First-principles data

* UHg₂ (P6/mmm): r2SCAN (remark: doubtful) lowest q = 0 optical phonon frequency ν_opt (minus sign if imaginary) 49.21 cm⁻¹
* BaGeAs₂O₈ (C2/m), -0.8% isotropic strain within the (001) plane: r2SCAN photon energy at which the absorption coefficient reaches 10 μm⁻¹ 5.317 eV, power reflection coefficient at 589 nm 8.657 %, n(589 nm) 1.834, extinction coefficient at 589 nm 0.000, n(193 nm) 2.203, extinction coefficient at 193 nm 0.431
* NiAuAgIn₂ (P3m1): r2SCAN formation energy from the elements -0.08 eV/atom
* Ti₂FeN (R3̄m): r2SCAN calculated bandgap energy 0.00 eV